crystal	space group	case	method	atomic magnetic moment of tin [Bohr magnetons]
Co (cobalt)	Fm-3m	solute element Sn at the (111)-oriented free surface, unreconstructed stepped (332) surface, 11.3 Å wide terraces, close-packed B steps with triangular microfacets, one first-layer Co at the terrace center replaced by Sn every 7.3 Å parallel to the step	RPBE on rescaled PBEsol geometries	0.1